Calculated properties

thermal ALD of MoSi2 with MoF6 precursor followed by Si3H8 co-reactant on MoSi2(10-11) (hexagonal phase, Si termination), doses: 10 Pa for 2 s then 100 Pa for 10 s, with 5 s purges by a mean-field microkinetic model on r2SCAN+rVV10//rev-vdW-DF2 (worse than guessing on published processes) (remark: this model missed its lab check; some by-products' volatility is assumed; saturation is unsure, as dense layers rebuild the surface; self-limited growth; the amount may depend on the film's assumed reach) → net Mo loading per cycle at T = 300 °C 7.7 atoms/nm², net Si loading per cycle at T = 300 °C 16 atoms/nm², net Mo loading per cycle at T = 400 °C 12 atoms/nm², net Si loading per cycle at T = 400 °C 24 atoms/nm²
thermal (plasma-free) ALD of Mo on Mo(111), MoF6 + CH3OH chemistry, doses: 10 Pa for 2 s then 100 Pa for 10 s, with 5 s purges by a mean-field microkinetic model on optB88-vdW//rev-vdW-DF2 (worse than guessing on published processes) (remark: this model missed its lab check; saturation is unsure, as dense layers rebuild the surface; no growth of Mo, with solid C favoured; that may be false, as this functional puts deposition too far uphill; not yet steady) → net Mo loading per cycle at T = 400 °C -0.071 atoms/nm²
thermal ALD of Mo5Si3 on Si-terminated Mo5Si3(110) using MoCl4, SiHCl3 and H2 in sequence, doses: 10 Pa for 2 s then 100 Pa for 10 s then 100 Pa for 10 s, with 5 s purges by a mean-field microkinetic model on rev-vdW-DF2 (worse than guessing on published processes) (remark: this model missed its lab check; some by-products' volatility is assumed; no growth of Mo5Si3, with solid MoCl2 favoured; that may be false, as this functional puts deposition too far uphill) → net Mo loading per cycle at T = 100 °C 0.00 atoms/nm², net Si loading per cycle at T = 100 °C 0.00 atoms/nm²